1. rhombohedral Li3YSe3 (R-3): r2SCAN meta-GGA linear pressure coefficient of Eg -28.0 meV/GPa, calculated change in band gap per unit volumetric strain 1.15 eV, calculated logarithmic volume derivative of the minimum direct bandgap 0.23 eV, modulus of hydrostatic compression 41.0 GPa
2. LaMoF6 (C2/m): r2SCAN+U linear pressure coefficient of Eg 13.9 meV/GPa, calculated change in band gap per unit volumetric strain -0.82 eV, calculated logarithmic volume derivative of the minimum direct bandgap -0.91 eV, logarithmic derivative of the magnetic moment with respect to volume 0.01, modulus of hydrostatic compression 59.0 GPa
3. rhombohedral NaZn4As3 (R-3m): r2SCAN meta-GGA linear pressure coefficient of Eg -20.2 meV/GPa, calculated change in band gap per unit volumetric strain 0.94 eV, calculated logarithmic volume derivative of the minimum direct bandgap -0.21 eV, modulus of hydrostatic compression 46.3 GPa
4. MgZrN2 (Pnma): r2SCAN meta-GGA linear pressure coefficient of Eg -7.3 meV/GPa, calculated change in band gap per unit volumetric strain 1.15 eV, calculated logarithmic volume derivative of the minimum direct bandgap 0.71 eV, modulus of hydrostatic compression 159 GPa
5. monoclinic Ca2W3O8 (Cm): r2SCAN+U linear pressure coefficient of Eg 6.5 meV/GPa, calculated change in band gap per unit volumetric strain -0.94 eV, calculated logarithmic volume derivative of the minimum direct bandgap -0.62 eV, modulus of hydrostatic compression 145 GPa
6. monoclinic YAl3O6 (C2/c): r2SCAN meta-GGA linear pressure coefficient of Eg 41.7 meV/GPa, calculated change in band gap per unit volumetric strain -7.09 eV, calculated logarithmic volume derivative of the minimum direct bandgap -7.49 eV, modulus of hydrostatic compression 170 GPa
7. pre-perovskite PbTiO3 (I4/m): r2SCAN meta-GGA linear pressure coefficient of Eg -29.1 meV/GPa, calculated change in band gap per unit volumetric strain 1.77 eV, calculated logarithmic volume derivative of the minimum direct bandgap 1.77 eV, modulus of hydrostatic compression 60.8 GPa [experimental value: PbTiO3 (tetragonal perovskite, P4mm): bulk modulus = 88 GPa (single crystal, Brillouin light scattering)]
8. monoclinic Ba2LaMoO6 (C2/m): r2SCAN+U linear pressure coefficient of Eg -9.3 meV/GPa, calculated change in band gap per unit volumetric strain 1.19 eV, calculated logarithmic volume derivative of the minimum direct bandgap 0.90 eV, logarithmic derivative of the magnetic moment with respect to volume 0.34, modulus of hydrostatic compression 128 GPa
9. alpha-Gd2NCl3: r2SCAN meta-GGA linear pressure coefficient of Eg 24.3 meV/GPa, calculated change in band gap per unit volumetric strain -1.53 eV, calculated logarithmic volume derivative of the minimum direct bandgap -1.46 eV, logarithmic derivative of the magnetic moment with respect to volume 0.01, modulus of hydrostatic compression 63.2 GPa
10. monoclinic Ag2CrO2(PO4) (C2/m): r2SCAN+U linear pressure coefficient of Eg -4.9 meV/GPa, calculated change in band gap per unit volumetric strain 0.37 eV, calculated logarithmic volume derivative of the minimum direct bandgap -0.47 eV, modulus of hydrostatic compression 75.3 GPa
11. CaAlB3O7 (Cmme): r2SCAN meta-GGA linear pressure coefficient of Eg 14.4 meV/GPa, calculated change in band gap per unit volumetric strain -2.83 eV, calculated logarithmic volume derivative of the minimum direct bandgap -2.83 eV, modulus of hydrostatic compression 196 GPa
12. orthorhombic Ca7TiN6 (Ibam): r2SCAN meta-GGA linear pressure coefficient of Eg 24.9 meV/GPa, calculated change in band gap per unit volumetric strain -2.25 eV, modulus of hydrostatic compression 90.3 GPa
13. monoclinic NaFeNbSe3 (P21/m): r2SCAN meta-GGA linear pressure coefficient of Eg -46.4 meV/GPa, calculated change in band gap per unit volumetric strain 1.79 eV, calculated logarithmic volume derivative of the minimum direct bandgap 1.71 eV, logarithmic derivative of the magnetic moment with respect to volume 0.55, modulus of hydrostatic compression 38.5 GPa
14. triclinic C18H16CuNa2O16 (P-1): r2SCAN+rVV10 linear pressure coefficient of Eg 2.2 meV/GPa, calculated change in band gap per unit volumetric strain -0.05 eV, modulus of hydrostatic compression 23.9 GPa
15. LiOH·H2O (C2/m): r2SCAN+rVV10 linear pressure coefficient of Eg 120 meV/GPa, calculated change in band gap per unit volumetric strain -4.38 eV, calculated logarithmic volume derivative of the minimum direct bandgap -4.65 eV, modulus of hydrostatic compression 36.4 GPa
16. orthorhombic C8H20BNaO4 (P21212): r2SCAN+rVV10 linear pressure coefficient of Eg 173 meV/GPa, calculated change in band gap per unit volumetric strain -1.60 eV, calculated logarithmic volume derivative of the minimum direct bandgap -1.59 eV, modulus of hydrostatic compression 9.2 GPa